We ran DFT (PBE) on LaLuAl2O6 (space group R32) (ε_biax = +2.4% in the (0001) plane, all other strains zero) and found that its electron effective mass is 2.58 electron masses.